First-principles data

Task: estimate the optB88-vdW//rev-vdW-DF2 result for the splitting of surface-bound BOC(CH3)(CHC(CH3)(O)) into surface-bound acac and one B adatom on the (10-15) face of Ru (acac: acetylacetonate) (remark: not checked against measurements).
Answer: reaction energy (each species adsorbed separately) 0.11 eV

Q: What does rev-vdW-DF2 give for the reaction 3 AlH3(N(CH3)3)(g) + 2 MoOF4(g) → Mo(s) + MoO2F2(g) + 3 AlHF2(g) + 3 N(CH3)3(g) + 3 H2(g) (remark: this method missed its lab check, putting depositions too far uphill)?
A: The electronic reaction energy is -4.48 eV, the reaction free energy with each gas at 1 bar (200 °C) is -8.12 eV, the reaction free energy with each gas at 1 bar (300 °C) is -8.81 eV and the reaction free energy with each gas at 1 bar (400 °C) is -9.50 eV.

Task: estimate the ωB97X-D3(BJ) result for gaseous MoS3⁺ (doublet, rearranged, cation of: molybdenum trisulfide).
Answer: Hirshfeld charge on the Mo atom 0.78 e, least positive Hirshfeld charge on one S atom 0.00 e, most positive Hirshfeld charge on one S atom 0.11 e, Hirshfeld spin population on the Mo atom 1.45, lowest Hirshfeld spin population on one S atom -0.21 and highest Hirshfeld spin population on one S atom -0.03

Task: estimate the scalar-relativistic r²SCAN result for an isolated neutral K–Fe atom pair (for the lowest-energy unrestricted determinant found).
Answer: net number of unpaired spins (1.8 Å apart) 3, net number of unpaired spins (2 Å apart) 3, net number of unpaired spins (2.2 Å apart) 3 and net number of unpaired spins (2.4 Å apart) 3